{"formula": "amorphous WO3 surface (4.1 OH nm⁻²) representing the native oxide on W compared with the amorphous SiO2 surface (4.1 OH nm⁻²)", "case": "initial uptake of bis(ethylbenzene)molybdenum with no inhibitor, precursor at 10 Pa", "xc": "transition-state theory on HSE06-D3(BJ)//r2SCAN+rVV10 (no better than guessing on published processes)", "remark": "r2SCAN+rVV10 missed its lab check on sticking probabilities; first steps on ideal surfaces, not a film's selectivity; one patch of a glass that a learned potential made; the limits are for a further step that takes 1 s or no time; the slab has a lower form; this approach missed its lab check on selectivity; uptake on SiO2 is rough; uptake on oxidised W is rough", "lower bound of log10 of the oxidized-W-to-SiO2 uptake-rate ratio at 150 °C": 4.2, "lower bound of log10 of the oxidized-W-to-SiO2 uptake-rate ratio at 250 °C": 3.1, "lower bound of log10 of the oxidized-W-to-SiO2 uptake-rate ratio at 350 °C": 2.4, "upper limit of log10 of the uptake rate on oxidized W over that on SiO2 at 150 °C": 8.4, "upper limit of log10 of the uptake rate on oxidized W over that on SiO2 at 250 °C": 7.7, "upper limit of log10 of the uptake rate on oxidized W over that on SiO2 at 350 °C": 8.4}